Simulation summary

According to HSE12, a (10-10)-oriented surface of hexagonal Hf2As (P-62m) (thickness t = 18.7 Å) has an E_vac − EF of 3.97 eV. At the GGA-PBEsol level, a (010)-oriented surface of orthorhombic AgCuAu2Sn2 (Cmme) (thickness t = 6.6 Å) (remark: doubtful) shows an E_vac − EF of 4.45 eV. At the r2SCAN+D3(BJ) level, a freestanding sheet of monoclinic Zr2TaSe5Te (Cm) (2 ML) (remark: doubtful) shows an E_vac − EF of 5.04 eV. According to GGA-PBEsol, a (001)-oriented surface of orthorhombic SnGe2 (Cmcm) (H-passivated thin film, t = 13.7 Å) has an E_vac − EF of 4.03 eV. According to r2SCAN+rVV10, a (101)-oriented surface of tetragonal Hf5Ru4Co (P4/mmm) (thickness t = 12.5 Å) has an E_vac − EF of 3.69 eV. According to GGA-PBEsol, the (100) surface of Cs2PdS2 (Cmc21) (5.5 Å film) has an E_vac − EF of 2.27 eV. At the GGA-PBEsol level, a (0001) film of MgAg3 (about 7 Å thick, with Cu for the outermost Ag) shows an E_vac − EF of 4.05 eV. At the HSE level, the (100) surface of Sc3As2Se (Immm) (7.6 Å film) shows an E_vac − EF of 3.55 eV.